DFT results

* ordered Sr₀.₂₅Ca₀.₇₅ZrO₃ (space group P4̄2m): DFT (PBEsol) ΔH_f -3.3 eV per atom
* Al₄Pd₃Ir (space group R3), Si at the Al position (next to 6 Al, 2 Ir and 5 Pd), sublattice concentration 1/16: DFT-LDA (remark: doubtful: it includes the strain energy of another functional's geometry) substitution energy E_sub 0.3 eV